DFT results

At the the Bethe-Salpeter equation (on r2SCAN's bands) level, CsNbB$_2$O$_6$ [Pmn2$_1$, no. 31] shows a lowest singlet exciton binding energy from the Bethe–Salpeter equation of 1.190 eV, an E(first bright exciton) − E(S$_1$) of 689 meV, an energy of the first non-dark singlet exciton relative to the lowest singlet of 0.000 meV and a ΔE$_{ST}$ of 377.1 meV.
According to r2SCAN+rVV10, the (101) surface of Cu2ZnSnSe2S2 [Fmm2] (remark: may be polar) has a surface energy per unit area of 0.60 J/m2.
According to r2SCAN meta-GGA, Hf$_2$ZrFe$_9$ [R$\bar{3}$m, no. 166] has a modulus of rigidity of 92 GPa and a Young's modulus (Y) of 232 GPa.
According to r2SCAN meta-GGA, BaMgSbF [P4/nmm, no. 129] has a modulus of rigidity of 25 GPa and a Young's modulus (Y) of 64 GPa.
According to HSE06+D3, TaSe7F48 [R-3] has a mass density of 3.28 g/cm^3 and a formation energy with respect to competing phases of 38 meV per atom.
According to RPBE, the (112) facet of Pd$_4$Au$_3$Al [C2/m, no. 12] has a DFT-RPBE adsorption energy E$_{ad}$ of molecularly adsorbed O$_2$ of -0.71 eV.
At the r2SCAN+D4 level, LaBiOSe$_2$ [P4/nmm, no. 129] shows a cell volume per atom of 25.0 Å^3/atom.
At the r2SCANh level, Zn$_{31}$SnO$_{16}$Se$_{16}$ [C2, no. 5] shows a cell volume per atom of 16.6 Å^3/atom.
At the r2SCAN meta-GGA level, Ba$_3$Zn$_2$Al [C2/c, no. 15] shows a cell volume per atom of 35.4 Å^3/atom.
At the r2SCAN+rVV10 level, CsSmS$_2$ [R$\bar{3}$m, no. 166] shows a modulus of rigidity of 27 GPa and a Young's modulus (Y) of 68 GPa.
According to r2SCAN+rVV10, Sn$_3$S$_4$ [P2$_1$/c, no. 14] has a net magnetization of 0.00 Bohr magnetons per atom.
According to r2SCAN meta-GGA, Mg$_4$Al$_3$ [P6/mmm, no. 191] has a bulk modulus K of 55 GPa.
According to r2SCAN+rVV10, Cs3Co(NO2)6 [Fm-3] has a theoretical E$_{gap}$ of 3.14 eV.
According to r2SCAN meta-GGA, CuAuAl$_2$O$_4$ [P$\bar{6}$m2, no. 187] has an electron density-of-states effective mass of 0.91 m_e, a hole DOS mass of 3.86 m_e, a smallest splitting between the lowest and next conduction bands near the conduction band minimum of 1.57 eV, an effective electron mass m$_n$* in the direction of lowest mass of 0.41 m_e, a m*$_e$ along the heaviest axis of 1.45 m_e and an energy of the lowest opposite-spin conduction state above the conduction band minimum of 0.00 eV.
At the r2SCAN meta-GGA level, AgHf$_4$N$_3$ [R$\bar{3}$m, no. 166] (remark: with spin-orbit coupling) shows a formation energy with respect to competing phases of 71 meV per atom.
At the r2SCAN+rVV10 level, La$_4$Bi$_2$Te [P4/mmm, no. 123] shows a bulk modulus K of 49 GPa.
At the r2SCAN meta-GGA level, the (113) facet of Ta$_2$ZnGa$_5$ [P$\bar{4}$m2, no. 115] shows a work function of 4.22 eV.
At the r2SCAN meta-GGA level, A15 Mo$_3$Os shows an E$_f$ of 0.01 eV per atom.
At the HSE06 hybrid DFT level, ZnMnF$_6$ [R$\bar{3}$, no. 148] (remark: the magnetic order is undecided) shows a net magnetization of 0.38 Bohr magnetons per atom. In experiments on it, the saturation moment per atom is 0.359 μB (LiSbF6 type, 4.2 K, magnetization vs 1/H).
According to r2SCAN+rVV10, Gd$_7$Ni$_2$Te$_2$ [Imm2, no. 44] has a cell volume per atom of 26.9 Å^3/atom.
According to HSE06 hybrid DFT, PbAu2F8 [I-4] has a theoretical E$_{gap}$ of 3.96 eV.
At the RPBE level, the (001) surface of Ba2CuZn [Amm2] shows an E$_{ads}$(N) from RPBE of -0.13 eV.
According to r2SCAN+rVV10, cadmium pyrophosphate [P$\bar{1}$, no. 2] has an energy of the next band above the CBM at the same k-point, relative to the CBM of 2.42 eV, a minimum splitting between the top two valence bands near the VBM of 0.04 eV, a lowest hole effective mass in any crystal direction of 1.76 m_e, a m$_h$* along the heaviest direction of 11.49 m_e, a depth of the highest opposite-spin valence state below the valence band maximum of 0.00 eV and a separation ΔE between the top valence band and the next lower band at the hole band edge of 0.16 eV.
At the r2SCAN meta-GGA level, Hf3Pd4P3 [Pnma] shows a modulus of rigidity of 73 GPa and a Young's modulus (Y) of 195 GPa.